Computed values

Formula; System; Method; Remark; (0/-1) defect level below the bottom of the conduction band [eV]; (-1/-2) defect level below the bottom of the conduction band [eV]; (0/-1) defect level above the top of the valence band [eV]; (-1/-2) defect level above the top of the valence band [eV]
O_i in amorphous InGaZnO4 generated with a cooling rate of 3 K/ps; at a site where it rests at charge 0 as a peroxide ion, with O bonded to Ga at 1.92 Å, In at 2.22 Å, and O bonded to Ga at 1.94 Å, In at 2.14 Å; HISS; "a learned potential made the glass; not checked against measurements, and a related check on crystals missed; a single hole may be bound too weakly; one site in one model"; 0.67; 1.40; 2.83; 2.10